{"compound": "triclinic ordered PtI0.5Br1.5", "space_group": "P1", "method": "MGGAC", "remark": "doubtful", "hole conductivity effective mass (directional harmonic mean) [mₑ]": 2.786}
{"compound": "tetragonal AlIn2Sc", "space_group": "I-4m2", "method": "r²SCAN-L", "mean density of states in a window of roughly ±0.2 eV centred on EF [states/eV per atom]": 0.568, "mean Fermi velocity ⟨vF⟩ [10⁵ m/s]": 6.469}
{"compound": "orthorhombic Al2AgRu2Ti", "space_group": "Cmmm", "method": "DFT (r2SCAN)", "formation energy [eV per atom]": -0.5}
{"compound": "orthorhombic TiAgNaRb2Te4", "space_group": "C222", "method": "DFT (r2SCAN)", "ρ [g/cm³]": 4.190, "average nearest-neighbor distance [Å]": 2.961, "lattice constant a [Å]": 7.237, "lattice constant b [Å]": 14.72, "c [Å]": 6.399, "mean distance between the tellurium site and the 3 closest atoms [Å]": 2.826}
{"compound": "Cu2ZnSiS2Se2", "space_group": "Fmm2", "method": "DFT (PBEsol)", "formation energy [eV per atom]": -0.5}
{"compound": "BaCu3Si", "space_group": "R3m", "method": "DFT (PBEsol)", "min. optical phonon freq. at Γ (imag. as negative) [cm^-1]": 26.46}
{"compound": "rhombohedral GaLuF6", "space_group": "R-3", "method": "DFT (r2SCAN)", "total (electronic + ionic) dielectric constant": 6}
{"compound": "tetragonal Pt2TaMgSr", "space_group": "I-4m2", "method": "DFT (PBEsol)", "formation energy [eV per atom]": -0.5}
{"compound": "cubic SnAuPd2", "space_group": "Fm-3m", "method": "MACE-MPA-0 (machine-learned potential)", "formation energy [eV per atom]": -0.4}
{"compound": "orthorhombic TiW3C4", "space_group": "Pmm2", "method": "BEEF-vdW", "mean atomic volume [Å^3/atom]": 11}
{"compound": "orthorhombic Be3HgSTe3", "space_group": "Amm2", "method": "hybrid DFT (HSE06)", "formation energy [eV per atom]": -0.5}
{"compound": "tetragonal ordered AlP0.5As0.25Sb0.25", "space_group": "P-42m", "method": "PET-OMAD-S (machine-learned potential)", "C44 [GPa]": 46.16, "Poisson's ratio (Voigt–Reuss–Hill average)": 0.280, "Vickers hardness (empirical model) [GPa]": 5.415, "polycrystalline longitudinal sound velocity [km s⁻¹]": 5.957, "S-wave velocity of the polycrystalline material [km s⁻¹]": 3.294, "ΘD (elastic) [K]": 384.1}
{"compound": "monoclinic ordered Ta0.5Nb0.5OBr2I", "space_group": "Cm", "method": "SevenNet-0+D3(BJ) (machine-learned potential)", "remark": "without LO-TO splitting", "highest-frequency Γ mode without LO–TO splitting [cm^-1]": 336}
{"compound": "tetragonal Co4Fe3Ge", "space_group": "P4/mmm", "system": "P = 8 GPa", "method": "hybrid DFT (HSE06)", "min. optical phonon freq. at Γ (imag. as negative) [cm^-1]": 177.2}
{"compound": "hexagonal ordered CaCuSi0.5Ge0.5", "space_group": "P-6m2", "method": "PBEsol+U", "mean density of states in a window of roughly ±0.2 eV centred on EF [states/eV per atom]": 0.794}
{"compound": "orthorhombic CdCu2SiS4", "space_group": "Pmn2_1", "system": "P = 10 GPa", "method": "hybrid DFT (HSE06)", "calculated direct gap Eg,dir [eV]": 2.722, "experiment": "CdCu2SiS4 (orthorhombic, Pmn21) at ambient pressure: band gap 2.45 eV"}